crystalline SiO₂ in the α-cristobalite form, (101) face, with 4.9 F atoms/nm², ligand transfer F* + HI → I* + HF, which hands I to a top Si atom (originally bonded to 3 O and 1 F), A = 1.63 nm² per surface cell by r²SCAN+rVV10 → I-Si separation at the saddle point (bond formed in the reaction) 2.79 Å, H-F separation at the saddle point (bond formed in the reaction) 1.09 Å, hydrogen-iodine distance in the transition-state geometry, for the bond that breaks 1.95 Å, fluorine-silicon distance in the transition-state geometry, for the bond that breaks 1.87 Å, lower bound on ν‡, the imaginary frequency at the saddle point 320 cm-1